| Compound | Symmetry | Case | measured | Functional | Remark | Result |
|---|---|---|---|---|---|---|
| orthorhombic ZnGeN2 | Pna21 | - | - | MACE-MPA-0+D3(BJ) (machine-learned potential) | - | ΔHf -0.34 eV atom⁻¹ |
| WC-type VN(112̄0) surface | P6̄m2 | 6.9 Å slab | bulk VN (NaCl type, Fm-3m): band gap = 0 eV (a metal, no gap) | PBEsol | - | calculated Eg 0.00 eV |
| In6Te3Se2S | Cm | sheet, 1 layer | - | LDA | doubtful | ionization potential 5.42 eV |
| tetragonal CuO | P4₂/mmc | neutral oxygen vacancy (VO), 32-atom host supercell, Cu-rich regime | - | MACE-MPA-0 (machine-learned potential) | - | formation enthalpy 0.65 eV |
| tetragonal LuTe₂ | P4/nmm | neutral native lutetium interstitial (Luᵢ), 24 atoms per supercell | - | PBEsol | - | maximum displacement of a host atom from its unrelaxed position 0.735 Å |
| monoclinic In₂GaAl₃N₆ | Cm | neutral fluorine in an interstitial position (Fᵢ), 36-atom host supercell, chemical potentials taken from the elemental phases | - | PBE | - | formation enthalpy 0.08 eV |
| monoclinic Co₂Al₃ | C2/m | - | - | r2SCAN | doubtful: it includes the strain energy of another functional's geometry | ΔHf -0.30 eV atom⁻¹ |
| orthorhombic NbWS₄ | Pmma | - | - | PBE+D3(BJ) | - | ΔHf -1.07 eV atom⁻¹ |
| orthorhombic MoCo₂B₄(001) surface | Immm | 12.4 Å slab | - | PBEsol | - | surface energy 2.67 J/m² |
| TiMoTe4 | Pmn21 | - | - | rev-vdW-DF2 | - | volume per atom 25.5 Å3/atom |
| rhombohedral PbSnSTe | R3m | bismuth substituting for tin (BiSn), 1 out of 7 | - | PET-OMAD-S (machine-learned potential) | - | substitution energy 0.38 eV |
| monoclinic SnGe₃Si₂N₈ | Pm | neutral nitrogen vacancy (VN) (site 2 of 8), 28-atom host supercell, chemical potentials taken from the elemental phases | - | MACE-MPA-0 (machine-learned potential) | - | formation enthalpy 1.39 eV |
| TiWTaC3 | P3m1 | - | - | PBEsol | - | mean density of states in a window of roughly ±0.2 eV centred on EF 0.342 states/eV per atom |
| monoclinic HfAl₃ | C2/m | titanium substituting for hafnium (TiHf), 1 out of 8 | - | PBEsol | - | substitution energy 0.06 eV |
| trigonal ordered Mg₀.₅Zn₀.₅Se | P3m1 | - | - | PBE | doubtful: it includes the strain energy of another functional's geometry | ΔHf -0.96 eV atom⁻¹ |
| orthorhombic ordered Ga₀.₅Al₀.₅N | Pmn2₁ | germanium substituting for gallium (GeGa), 1 out of 8 | - | PBEsol | - | a-axis lattice constant 3.155 Å; lattice parameter b 5.457 Å; lattice constant c 5.126 Å; average distance from the impurity site to the 4 nearest atoms 1.914 Å; atomic volume change ΔΩ/Ω0 1.140 % |